Computed values

| Crystal | Symmetry | Case | Theory | Remark | Result |
|---|---|---|---|---|---|
| theta-Al₂O₃ | C2/m | substitutional nitrogen on the oxygen site next to the hydrogen interstitial (N_{O}–Hᵢ), charge -1, spin 1/2, on the O site with 3 Al at a mean 1.83 Å, about Cs symmetry, nucleus: Al with 6 O at 1.78 to 2.03 Å, 4.69 Å from the atom with the most spin | DD-PBE0 on HSE06 geometries | this charge is never the stable one; the isotropic part lacks core polarization | a_iso(²⁷Al) 69.8 MHz; ²⁷Al anisotropic hyperfine constant b (A∥ = a + 2b) 2.63 MHz |
| 4H-CSi | - | substitutional oxygen on the carbon site next to a silicon antisite on the carbon site (OC–SiC), 4H polytype, charge 0, on the C site with 4 Si at 1.89 Å | r²SCAN | such values missed their lab check | C 1s core-electron binding energy shift ΔCEBE referenced to defect-free bulk (initial-state model, mean of 2 atoms at a distance of 2.5 Å from the defect centre) -0.17 eV; defect-induced change in the 1s binding energy of one carbon atom 3.3 Å from the center of the defect (initial-state model, relative to the perfect crystal) 0.40 eV; C 1s core-electron binding energy shift ΔCEBE referenced to defect-free bulk (initial-state model, mean of 2 atoms at a distance of 3.8 Å from the defect centre) -0.16 eV; defect-induced change in the 1s binding energy of one carbon atom 4.3 Å from the center of the defect (initial-state model, relative to the perfect crystal) 0.31 eV |